Simulation summary

At the r2SCAN+rVV10 level, a (110)-oriented surface of iron oxide Fe5O8 in C2/m, monoclinic (d_slab = 14.3 Å) (remark: doubtful: it includes the strain energy of another functional's geometry) shows a surface energy σ of 1.12 J m-2. According to LDA, the Pd-Pt compound Pd4Pt5 in I4/mmm, tetragonal has a calculated E_gap of 0.00 eV. At the HSE06 level, carbon substituting for nitrogen (next to 3 Ga and 1 Mg) in magnesium gallium tin nitride MgGa2SnN4 in Pm, monoclinic (1-in-16 replacement) shows a unit-cell edge length a of 5.321 Å, a b lattice parameter of 3.314 Å, a c lattice constant of 5.762 Å, a doped-site bond distance d_avg, averaged over the 4 nearest neighbours of 2.073 Å and an atomic volume change ΔΩ/Ω_0 of 1.000 %. At the r2SCAN level, LaYTe2O2 in Aea2, orthorhombic shows an electronic density of states near the Fermi level (within about 0.4 eV) of 0.187 states/eV per atom and a ΔH_mix relative to LaTeO (Cmce) and YTeO (Cmce) of 12.12 meV/atom. At the r2SCAN level, the Ti-Ta-In compound Ti5TaIn4 in P4/mmm, tetragonal shows a unit-cell edge length a of 2.978 Å, a c lattice constant of 21.22 Å, a volumetric mass density of 7.763 g/cm3, a nearest-neighbor distance averaged over all atoms of 2.960 Å and a minimum distance between any two atoms of 2.919 Å. According to LDA, niobium substituting for gallium in vanadium gallium carbide V2GaC in P63/mmc, hexagonal (1-in-8 replacement) has an electronic density of states near the Fermi level (within about 0.4 eV) of 0.574 states/eV per atom. According to HSE06, a neutral selenium vacancy (site 1 of 2) in indium bismuth selenide InBiSe2 in R3m, rhombohedral (pure-element reservoirs, 28-atom supercell) (remark: doubtful: it includes the strain energy of another functional's geometry) has an energy of formation of 1.96 eV. At the DD-RSH-CAM level, gallium substituting for germanium in GeSiO4 in I-4, tetragonal (1-in-5 replacement) shows a total spin magnetic moment of the cell of 1 Bohr magnetons and a largest local spin magnetic moment μ_spin of 0.238 Bohr magnetons. According to r2SCAN+rVV10, Co substituting for Zn in chalcopyrite ZnGeP2 in I-42d (1 in 8) has a total spin magnetic moment of the cell of 3 Bohr magnetons and a largest local spin magnetic moment μ_spin of 2.081 Bohr magnetons. According to LDA, a neutral In-on-Au antisite (10-fold site) in Au4In2Sb in P21/m (28-atom cell) has an electronic density of states near the Fermi level (within about 0.4 eV) of 0.398 states/eV per atom. According to PBEsol, a (010)-oriented surface of europium chloride EuCl2 in Pnma, orthorhombic (d_slab = 8.8 Å) has a magnetic moment of 2.33 Bohr magnetons per atom. According to MS0, the yttrium scandium selenide YScSe2 in Cm, monoclinic has an electronic density of states near the Fermi level (within about 0.4 eV) of 0.411 states/eV per atom. At the optPBE-vdW level, chlorine substituting for phosphorus (6-fold site) in lanthanum cobalt phosphide LaCo5P3 in Cmcm, orthorhombic (1-in-12 replacement) shows an electronic density of states near the Fermi level (within about 0.4 eV) of 0.804 states/eV per atom. According to MACE-MPA-0 (machine-learned potential), the V-Pt-Pd compound V4Pt5Pd in P4/mmm, tetragonal has an E_form of -0.49 eV/atom. According to r2SCAN, the Co-Pt-Ni compound Co2Pt3Ni4 in C2/m, monoclinic has a unit-cell edge length a of 11.03 Å, a b lattice parameter of 3.594 Å and a c lattice constant of 5.900 Å. At the PBEsol level, lutetium substituting for indium in inverse perovskite Sc3InN (dopant: Lu, 14.3%) shows an electronic density of states near the Fermi level (within about 0.4 eV) of 0.659 states/eV per atom. According to PBEsol, a (110)-oriented surface of V-Pt-Ga compound VPtGa in I4mm, tetragonal (d_slab = 7.8 Å) has a surface energy σ of 1.99 J m-2. At the PBEsol level, K4InBr2Cl3 in C2/m shows an E_form of -1.68 eV/atom. According to vdW-DF2, Pb substituting for Ga in InGaAsSb in Pmn21 (1 in 8) has a substitution energy of 0.78 eV. At the PBEsol level, Sc substituting for Ti (15-fold site) in Ti5Sn3 in P63/mcm (1 in 20) shows a substitution energy of -0.63 eV. According to AM05, a neutral Sr vacancy (3-fold site) in Sr2HgPBi in P21/m (30-atom cell, from the pure elements) (remark: doubtful: it includes the strain energy of another functional's geometry) has an energy of formation of 4.42 eV. At the r2SCAN+rVV10 level, a (11-20)-oriented surface of lanthanum cobalt copper oxide La2CoCuO6 in R-3, rhombohedral (d_slab = 8.2 Å) (remark: doubtful) shows a largest local spin magnetic moment μ_spin of 2.200 Bohr magnetons. According to optB86b-vdW, the hafnium titanium zinc nitride HfTiZnN in Cmcm, orthorhombic has an electronic density of states near the Fermi level (within about 0.4 eV) of 0.449 states/eV per atom. According to vdW-DF, Sr2CdAl7 in P-4m2 has an electronic density of states near the Fermi level (within about 0.4 eV) of 0.246 states/eV per atom. At the LDA level, a neutral Ir vacancy (site 1 of 2) in ZrTaIr6 in P4/mmm (32-atom cell, from the pure elements) shows an energy of formation of 3.33 eV. At the HISS level, molybdenum substituting for titanium in Ti-Ru-Rh-Al compound TiRu3RhAl3 in P4mm, tetragonal (1-in-4 replacement) shows an electronic density of states near the Fermi level (within about 0.4 eV) of 0.254 states/eV per atom. At the PBEsol level, CsPSSe2 in Immm, orthorhombic (remark: doubtful) shows an average electron effective mass of 0.73 m_e. According to N12, La2Zn6SiGe in Amm2, orthorhombic has a cell volume per atom of 18.5 Å^3/atom. At the r2SCAN+rVV10 level, Co substituting for Ni (4-fold site) in Ca2Ni3GaSi4 in C222 (1 in 9) shows a substitution energy of 0.63 eV. According to LDA, a neutral silver vacancy in cesium silver selenide CsAgSe4 in P212121, orthorhombic (pure-element reservoirs, 24-atom supercell) (remark: doubtful: it includes the strain energy of another functional's geometry) has an energy of formation of 1.01 eV. According to r2SCAN+SOC, BaPdGe2 in R-3m has an electronic density of states near the Fermi level (within about 0.2 eV) of 0.340 states/eV per atom and a mean Fermi speed of 5.778 10⁵ m/s. According to PBEsol+DMFT, a (001)-oriented surface of titanium tantalum boride TiTaB3 in Cmcm, orthorhombic (d_slab = 9.2 Å) has a largest long-lived d-shell local moment in the paramagnetic state of 0.101 Bohr magnetons, a largest instantaneous d-shell magnetic moment of 1.547 Bohr magnetons and a quasiparticle mass enhancement of 1.044.